[HSE06+D3] PH₄I in P4/nmm, free-standing 2D crystal, 1 layer: valence band maximum below the vacuum level = 6.8 eV
[HSE06 hybrid DFT] ZnVO₃ (100) in Pnma, 10.2 Å film: valence band maximum below the vacuum level = 6.0 eV
[r2SCAN meta-GGA] CuBiO₃, (001) surface slab, about 13 Å thick (on the ordered crystal's own axes), with Sb for the outermost Bi: valence band maximum below the vacuum level = 6.3 eV
[DFT-LDA] α-CaF₂ (311), 8.2 Å film: valence band maximum below the vacuum level = 7.4 eV [measured: CaF2 (Fm-3m): ionisation energy 11.96 eV (printed as work function, Fermi energy plus half the gap)]
[HSE06 hybrid DFT] RbLiRuF₆ (112̄0) in P312, 10.6 Å film: valence band maximum below the vacuum level = 7.4 eV
[r2SCAN meta-GGA] Ag₄TeO₅ (001) in I4/m, 7.8 Å film: valence band maximum below the vacuum level = 5.8 eV
[BEEF-vdW] ordered In₀.₅Al₀.₅P₀.₂₅Sb₀.₇₅ (010) in Cm, 6.6 Å film: valence band maximum below the vacuum level = 5.2 eV
[DFT-LDA] MgZn3Te4 in P3m1, (11-20) surface, 10.8 Å film: valence band maximum below the vacuum level = 5.6 eV